DFT results

We ran band alignment (HSE06, as a correction to r²SCAN+rVV10) on the (0001) face of tungsten(IV) sulfide (P6_3/mmc) and found that its height of the HSE06 conduction band edge above the water reduction level at pH 7 is 0.07 eV, its HSE06 driving force for water oxidation at pH 7 is -0.01 eV and its HSE06 limiting driving force for water splitting at pH 7 on the most stable surface is -0.01 eV.
We ran band alignment (HSE06, as a correction to r²SCAN+rVV10) on the (10-10) face of C12 Ge1 Si11 (P31m) (against: water) and found that its height of the HSE06 conduction band edge above the water reduction level at pH 7 is 0.96 eV, its HSE06 driving force for water oxidation at pH 7 is 0.95 eV and its HSE06 limiting driving force for water splitting at pH 7 on the most stable surface is 0.95 eV.